Simulation summary

When the gas-phase protolysis Rh(Me-amd)(CO)2 + CH3OH → Rh(CH3O)(CO)2 + HMe-amd (HMe-amd: N,N'-dimethylacetamidine, Me-amd: N,N'-dimethylacetamidinate) is calculated with ωB97X-D3(BJ), the r(Rh–N) of the reacting bond in the first reactant is 2.07 angstrom, the Rh–N Mayer bond order in the first reactant (reacting bond) is 0.93, the q(Rh) (Hirshfeld, reactant 1) is 0.22 e, the second reactant's reacting H–O bond length is 0.96 angstrom and the MBO of the reacting H–O bond in reactant 2 is 0.98.